Y₄GeSe₂S (P2/m) was studied in r²SCAN, where its reflectance at a wavelength of 450 nm equals 26 %, its reflectance at a wavelength of 550 nm equals 28 %, its reflectance at a wavelength of 633 nm equals 25 % and its reflectance at a wavelength of 650 nm equals 24 %.

Pd₃Au₂In₂ (R3̄m) was studied in r²SCAN, where its reflectance at a wavelength of 450 nm equals 42 %, its reflectance at a wavelength of 550 nm equals 55 %, its reflectance at a wavelength of 633 nm equals 63 % and its reflectance at a wavelength of 650 nm equals 65 %.

Within r²SCAN, Sc5TiN6 (C2/m) is found to have a reflectance at a wavelength of 450 nm of 29 %, a reflectance at a wavelength of 550 nm of 27 %, a reflectance at a wavelength of 633 nm of 18 % and a reflectance at a wavelength of 650 nm of 17 %.

Within r²SCAN, Ac2Ag2In (Cmmm) is found to have a reflectance at a wavelength of 450 nm of 57 %, a reflectance at a wavelength of 550 nm of 55 %, a reflectance at a wavelength of 633 nm of 54 % and a reflectance at a wavelength of 650 nm of 54 %.

Within r2SCAN+rVV10, Ba₆Pb₂NF (Fm3̄m) is found to have a reflectance at a wavelength of 450 nm of 37 %, a reflectance at a wavelength of 550 nm of 40 %, a reflectance at a wavelength of 633 nm of 42 % and a reflectance at a wavelength of 650 nm of 41 %.

Within r²SCAN, TaFe₂B₂ (I4/mmm) is found to have a reflectance at a wavelength of 450 nm of 52 %, a reflectance at a wavelength of 550 nm of 53 %, a reflectance at a wavelength of 633 nm of 55 % and a reflectance at a wavelength of 650 nm of 55 %.

Within r²SCAN, Ti₂WGe₆ (C222) is found to have a reflectance at a wavelength of 450 nm of 54 %, a reflectance at a wavelength of 550 nm of 56 %, a reflectance at a wavelength of 633 nm of 55 % and a reflectance at a wavelength of 650 nm of 55 %.

Within r²SCAN, Hf₄MnPd (P4/mmm) is found to have a reflectance at a wavelength of 450 nm of 48 %, a reflectance at a wavelength of 550 nm of 56 %, a reflectance at a wavelength of 633 nm of 56 % and a reflectance at a wavelength of 650 nm of 56 %.

Within r2SCAN+rVV10, CuSbSe₂ (Pm) is found to have a reflectance at a wavelength of 450 nm of 43 %, a reflectance at a wavelength of 550 nm of 43 %, a reflectance at a wavelength of 633 nm of 42 % and a reflectance at a wavelength of 650 nm of 42 %.

Ca2ZnIn5 (I4/mmm) was studied in r²SCAN, where its reflectance at a wavelength of 450 nm equals 82 %, its reflectance at a wavelength of 550 nm equals 84 %, its reflectance at a wavelength of 633 nm equals 84 % and its reflectance at a wavelength of 650 nm equals 84 %.

Within r²SCAN, Zr2CuAg (P4mm) is found to have a reflectance at a wavelength of 450 nm of 63 %, a reflectance at a wavelength of 550 nm of 55 %, a reflectance at a wavelength of 633 nm of 55 % and a reflectance at a wavelength of 650 nm of 55 %.

Pt4Cd3Al (P4/mmm) was studied in r²SCAN, where its reflectance at a wavelength of 450 nm equals 50 %, its reflectance at a wavelength of 550 nm equals 55 %, its reflectance at a wavelength of 633 nm equals 60 % and its reflectance at a wavelength of 650 nm equals 61 %.

MgCuSn (P63mc) was studied in r²SCAN, where its reflectance at a wavelength of 450 nm equals 61 %, its reflectance at a wavelength of 550 nm equals 46 %, its reflectance at a wavelength of 633 nm equals 46 % and its reflectance at a wavelength of 650 nm equals 44 %.

Ca₆Pb₂N (Fm3̄m) was studied in r²SCAN, where its reflectance at a wavelength of 450 nm equals 43 %, its reflectance at a wavelength of 550 nm equals 49 %, its reflectance at a wavelength of 633 nm equals 47 % and its reflectance at a wavelength of 650 nm equals 46 %.

Within r²SCAN, CuInGa (P4₂/mmc) is found to have a reflectance at a wavelength of 450 nm of 79 %, a reflectance at a wavelength of 550 nm of 76 %, a reflectance at a wavelength of 633 nm of 73 % and a reflectance at a wavelength of 650 nm of 71 %.

Within r²SCAN, CaPd₂Pt₃ (P6/mmm) is found to have a reflectance at a wavelength of 450 nm of 63 %, a reflectance at a wavelength of 550 nm of 64 %, a reflectance at a wavelength of 633 nm of 66 % and a reflectance at a wavelength of 650 nm of 66 %.

Within r²SCAN, MgRh₄In₃ (I4/mmm) is found to have a reflectance at a wavelength of 450 nm of 49 %, a reflectance at a wavelength of 550 nm of 53 %, a reflectance at a wavelength of 633 nm of 53 % and a reflectance at a wavelength of 650 nm of 53 %.

Ta₂PtTe₆ (C2/m) was studied in r2SCAN+rVV10, where its reflectance at a wavelength of 450 nm equals 35 %, its reflectance at a wavelength of 550 nm equals 35 %, its reflectance at a wavelength of 633 nm equals 37 % and its reflectance at a wavelength of 650 nm equals 37 %.

Within r²SCAN, Sc₃PtO (Cmcm) is found to have a reflectance at a wavelength of 450 nm of 31 %, a reflectance at a wavelength of 550 nm of 48 %, a reflectance at a wavelength of 633 nm of 51 % and a reflectance at a wavelength of 650 nm of 51 %.

Ta2NbBe9 (R-3m) was studied in r²SCAN, where its reflectance at a wavelength of 450 nm equals 47 %, its reflectance at a wavelength of 550 nm equals 49 %, its reflectance at a wavelength of 633 nm equals 54 % and its reflectance at a wavelength of 650 nm equals 55 %.

Within r²SCAN, SrLaPd4In2 (P-6m2) is found to have a reflectance at a wavelength of 450 nm of 41 %, a reflectance at a wavelength of 550 nm of 43 %, a reflectance at a wavelength of 633 nm of 59 % and a reflectance at a wavelength of 650 nm of 62 %.

Within r²SCAN, Ni₅S₈ (F4̄3m) is found to have a reflectance at a wavelength of 450 nm of 49 %, a reflectance at a wavelength of 550 nm of 46 %, a reflectance at a wavelength of 633 nm of 53 % and a reflectance at a wavelength of 650 nm of 54 %.

SrCa₂Zn₃ (P4/mmm) was studied in r²SCAN, where its reflectance at a wavelength of 450 nm equals 59 %, its reflectance at a wavelength of 550 nm equals 57 %, its reflectance at a wavelength of 633 nm equals 57 % and its reflectance at a wavelength of 650 nm equals 55 %.

Within r²SCAN, B2 FeCo (Pm-3m) is found to have a reflectance at a wavelength of 450 nm of 49 %, a reflectance at a wavelength of 550 nm of 50 %, a reflectance at a wavelength of 633 nm of 53 % and a reflectance at a wavelength of 650 nm of 53 %.